* Ti adatom on Ir(100): RPBE (remark: the same calculation in r2SCAN+rVV10 missed its lab check on metal adatoms) adatom adsorption energy, E_ads = E(slab+atom) − E(slab) − E(atom) -6.821 eV
* In-site-doped InSb (F-43m) with 2.3×10²⁰ Cd atoms per cm³ (1.56% of that sublattice), regular array of uncharged dopant atoms, r2SCAN+rVV10-optimized cell of the undoped host, spin-orbit effects omitted: r²SCAN (remark: not checked against measurements) Fermi velocity relative to that of the undoped band, corrected for supercell zone folding 0.99, Bloch character of the unfolded band at the Fermi energy 97 %, fraction of the band's weight on cadmium at the Fermi surface 0.9 %, host band weight on the substitution site before doping (at the Fermi surface) 0.3 %
* a-Si3N4 with NH2 and NH surface densities of 4.3 and 4.3 nm⁻², band of the rock of NH2 bonded to Si (mixed with the Si-N stretch of NH2 bonded to Si; the lower in wavenumber of 2 such; 3 modes per cell) at the reacting site before the step N-H* + SiMe3(NMe2) → N-SiMe3* + HNMe2, cell area 1.2 nm²: r2SCAN+rVV10 (remark: such values missed their lab check in r2SCAN+rVV10; one small patch, and a learned potential made the glass) ω_harm (lowest mode of the band) 858 1/cm, harmonic frequency ω of the band's highest-frequency mode 894 1/cm
* hydroxylated monoclinic-phase HfO2 (-111), OH site density 2.3 per nm² terminal plus 2.3 per nm² bridging, reaction O-Hf(OtBu)3* + H2O → O-Hf(OH)(OtBu)2* + tBuOH (co-reactant's ligand exchange; following O-H* + Hf(OtBu)4 → O-Hf(OtBu)3* + tBuOH; the grafted Hf is bonded to two O of the surface), 1.31 nm² surface cell: RPBE//r2SCAN+rVV10 (remark: not checked against measurements) energy of adsorption before reaction, with negative values for bound states -0.56 eV, energy of the separated products relative to the separated reactants -1.21 eV, ΔE_rxn from the separated reactants to the adsorbed products, prior to desorption -1.08 eV, E_des of the gaseous product -0.13 eV
* pristine RuO2(110) surface, etch step *Ru + *OH + HCl(g) → *Ru-Cl + H2O(g) (HCl turning OH into H2O; once the site has reacted with 1 HCl), 1.18 nm² surface cell: r2SCAN+rVV10 (remark: r2SCAN+rVV10's magnetism here may be an artefact) length of the Ru–Cl bond formed in the reaction, in the product geometry 2.28 Å
* hydroxylated monoclinic ZrO2(-111), with 4.5 bridging OH per nm², surface O atom (bonded to 3 Zr, and to S of the adsorbate; 0.7 Å below the adsorbate-free surface's top heavy atom) beside reacted SOCl2 (split into OS (on O and Zr), HCl (with H from the slab, on Zr) and Cl (on Zr)), coverage 0.75 per nm²: PBEsol ΔSCF on r2SCAN+rVV10 geometries (remark: its lab check passed, but had no case like this; other products may be lower) O 1s core-level binding energy (CLBE, from the surface's pre-adsorption vacuum level, aligned to one measured peak) 536.70 eV, O 1s core-level shift with respect to the substrate line 1.87 eV
* Ge vacancy defect near the (001) Ge/HfO2 interface, Ge region, 7.5 Å from its upper (001) boundary with HfO2 (interface no. 1), 4 Ge in the site's first coordination shell: TASK (remark: one site in one model; a nearby site is lower; a lower state of another sort isn't counted; not converged with the cell's size; the same calculation in HSE06 missed its lab check) Fermi energy relative to the Ge VBM at which charge states 0 and -1 are equally stable 0.32 eV
* underdense amorphous InGaZnO4 of density 4.75 g/cm³, O atom (bonded to 1 In and 2 Ga; 3.71 Å from the defect) at an O vacancy holding two H (charge 0; as two H on metals; the missing O was bonded to 2 In, 1 Ga and 1 Zn; nearest metals In at 2.0 Å, Ga at 2.3 Å, Zn at 2.6 Å, In at 2.6 Å and Zn at 3.5 Å): r²SCAN (remark: such values missed their lab check; a learned potential made the glass; includes a lasting rearrangement of the glass) C_Q (e²qQ/h) of ¹⁷O 4.92 MHz, EFG asymmetry parameter η 0.48
* parallel bilayer of GaSe with its upper layer shifted 1/6 of the cell's long diagonal from AbbA AbbA stacking, at +2% biaxial strain, sites lettered from the bottom, anions in capitals, AbbA BccB is at 1/3: r2SCAN+rVV10 (remark: not checked against measurements) sliding energy measured from the AbbA BccB registry 46.40 meV per unit cell, vertical separation between the closest atomic planes of neighboring layers 3.667 Å, out-of-plane potential difference (top minus bottom, in vacuum) -2.4 mV
* theta-alumina (space group C2/m, #12), F–H complex (F_{O}–H_{i}), charge +1, spin 1/2, on the O site with 3 Al at a mean 1.83 Å, about C1 symmetry, nucleus: O with 3 Al at 1.77 to 1.87 Å, 2.28 Å from the atom with the most spin: PBEsol on HSE06 geometries (remark: this charge is never the stable one) ¹⁷O isotropic hyperfine coupling constant -34.3 MHz, uniaxial hyperfine constant b of the oxygen-17 nucleus (A∥ = a + 2b) -6.51 MHz, oxygen-17 quadrupole coupling constant (QCC) 3.06 MHz, net unpaired spin inside the atomic Voronoi polyhedron 0.040 electrons
* bare Pt(111), ordered monolayer of the carboxylic acid C7H6O2 (R-COOH → RCOO* + ½ H2, R = phenyl), 4.28 molecules per nm², 2 per cell: rev-vdW-DF2 average number of bonds to the surface 2 per molecule, average O–Pt bond length (molecule–surface) 2.10 Å
* aqueous reaction of HF with Si(NH2)3–NH2 (a molecular model of silicon nitride) to cleave the Si–N linkage, 4 additional explicit H₂O, etchant at 1 mol L⁻¹, alternative pathway (associative) rather than the lowest found: ωB97M-V/SMD//B3LYP-D4 (remark: this method missed its lab check; ωB97M-V's Si-N barriers are far below those from measured etch rates) Gibbs energy of activation at 25 °C taken as the largest increase from the reactants or any preceding minimum 23.5 kJ mol⁻¹